Computed values

near-interfacial V_O in an amorphous HfO2/In3GaZn2O8 bilayer, both layers amorphous, 0.1 Å into the amorphous HfO2 from interface 1, total charge +1, reaction: H in the O vacancy → the vacancy + H on a nearby anion by DFT (r2SCAN) (remark: one path at one site in one model; only H's modes are counted; not checked against measurements) => ZPE correction to E_a,fwd with ordinary hydrogen (protium) -0.067 eV, ΔE_ZPE‡ (forward, D) -0.047 eV, zero-point correction to the reverse barrier with hydrogen -0.191 eV, ΔZPE‡_rev (D) -0.135 eV, zero-point vibrational energy (ZPVE) correction to the energy of reaction, with H 0.124 eV, ZPE correction to the reaction energy (D) 0.088 eV